DFT results

Q: What does GGA-PBE give for orthorhombic MnAl6 (biaxially strained by +0.75% in the (001) plane)?
A: The mean density of states in a window of roughly ±0.4 eV centred on EF is 0.343 states/eV per atom, the ΔE vs. the undeformed cell is 1.120 meV per atom and the average in-plane normal stress (+ tensile, − compressive) is 1.529 GPa.

Task: estimate the GGA-PBE result for InAlO3 [P6_3/mmc] (P = 9 GPa).
Answer: lowest zone-centre optic mode frequency (negative when imaginary) 92.99 cm-1, mean electronic dielectric constant ε∞ 3.854, mean long-wavelength refractive index 1.963 and optical birefringence (extraordinary minus ordinary) -0.051

Task: estimate the GGA-PBEsol result for RhPtAl2 [C2/m] (on the lattice of RhCuAl2).
Answer: mean NN distance 2.562 Å and average distance from the Pt site to its 12 nearest neighbors 2.685 Å

Task: estimate the SevenNet-0 (machine-learned potential) result for LaScFe4 [F-43m].
Answer: V/N 16.1 Å³ per atom

Task: estimate the SevenNet-l3i5 (machine-learned potential) result for CuBiTe2 [P3m1].
Answer: formation energy from the elements -0.04 eV/atom
Experiment gives CuBiTe2 (phase not stated) a formation enthalpy of -0.159 eV/atom (298 K, EMF).

Q: What does r²SCAN give for Co8InO13 [R-3]?
A: The largest local spin magnetic moment μ_spin is 2.690 Bohr magnetons.

Q: What does PET-OMat-S (machine-learned potential) give for CoNi3Ge2Si2 [Pm]?
A: The lowest zone-centre optic mode frequency (negative when imaginary) is 125.4 cm-1.

Q: What does GGA-PBE give for GeC [Cm] (with the lattice vectors of SiC)?
A: The mean NN distance is 1.743 Å and the mean first-shell distance at the Ge site is 1.952 Å.